{"formula": "Pd2Cu2Sn", "sg": "C2/m", "case": "(110) surface, 10.1 Å film", "xc": "r2SCAN", "workfunction [eV]": 4.4}
{"formula": "platinum digermanide (PtGe₂)", "sg": "#58", "case": "(1 1 0) surface plane, 12.7 Å slab", "xc": "HSEsol", "workfunction [eV]": 4.4}
{"formula": "SnPtMg₂(112̄0) surface", "sg": "#194", "case": "11.5 Å slab", "xc": "LDA", "workfunction [eV]": 4.3}
{"formula": "La3Ir2PtSn3", "sg": "P-62m", "case": "(10-10) surface, 19.4 Å film", "xc": "r2SCAN+SOC", "workfunction [eV]": 2.8}
{"formula": "Sr2MgZn", "sg": "R3m", "case": "(11-20) surface, 7.1 Å film", "xc": "r2SCAN+SOC", "workfunction [eV]": 2.9}
{"formula": "SnPd₆La₂(101̄0) surface", "sg": "#164", "case": "9.9 Å slab", "xc": "r2SCAN", "workfunction [eV]": 3.3}
{"formula": "Nb₆Ti₂Zr(1 0 0) surface", "sg": "#12", "case": "9.6 Å slab", "xc": "r2SCAN+SOC", "workfunction [eV]": 3.5}
{"formula": "Ga₂Ce(112̄0) surface", "sg": "#191", "case": "6.3 Å slab", "xc": "BLYP+SOC", "workfunction [eV]": 3.6}